With LAK on r²SCAN geometries, we obtain for a Zn atom (with a share of the trapped electrons; neighbours O at 1.92, 1.96 and 2.01 Å; nearest metal In at 2.63 Å; 2.15 Å from the defect) at an O vacancy holding one H (charge -1; as H on metal; the missing O was bonded to 2 In and 1 Zn; nearest metals In at 1.9 Å, Zn at 2.2 Å, In at 2.2 Å, Ga at 3.3 Å and Ga at 3.6 Å) in non-crystalline InGaZnO4 (remark: such values missed their lab check; a learned potential made the glass; it may ionize in a larger cell; metals trap two of the electrons, and in HSE06 such forms are almost never as stable as charge +1; includes a lasting rearrangement of the glass) a quadrupole coupling C_Q of ⁶⁷Zn of -16.2 MHz and a field-gradient asymmetry η of 0.60.
With r²SCAN, we obtain for a Zn atom (bonded to 4 O; to 5 O without the defect; 3.51 Å from the defect) at an O vacancy holding two H (charge +2; as one H on metal and a hydroxyl; the missing O was bonded to 4 In; nearest metals In at 1.9 Å, In at 2.2 Å, In at 2.3 Å, In at 2.3 Å and Zn at 3.5 Å) in In-Zn-O in the amorphous phase (In:Zn at. ratio 1:1) (remark: such values missed their lab check; a learned potential made the glass) a quadrupole coupling C_Q of ⁶⁷Zn of 18.9 MHz and a field-gradient asymmetry η of 0.81.
Calculations on a Zn atom (bonded to 4 O at 1.93 to 2.10 Å) in amorphous indium gallium zinc oxide with an atomic ratio of In:Ga:Zn = 2:1:3 (quenched sample no. 2, free of defects) with LAK on r²SCAN geometries (remark: such values missed their lab check; a learned potential made the glass; the sign means little, as η is near 1) yield a quadrupole coupling C_Q of ⁶⁷Zn of -19.0 MHz.
Calculations on a Zn atom (bonded to 4 O; 3.07 Å from the defect) at interstitial H (charge -1; as a hydroxyl; nearest metals Zn at 2.3 Å, Zn at 2.3 Å, Zn at 2.6 Å, Zn at 2.7 Å and Zn at 2.9 Å) in In-Zn-O in the amorphous phase (In:Zn at. ratio 1:5) with r²SCAN (remark: such values missed their lab check; a learned potential made the glass; it may ionize in a larger cell; metals trap two of the electrons, and in HSE06 such forms are almost never as stable as charge +1) yield a quadrupole coupling C_Q of ⁶⁷Zn of 21.1 MHz and a field-gradient asymmetry η of 0.70.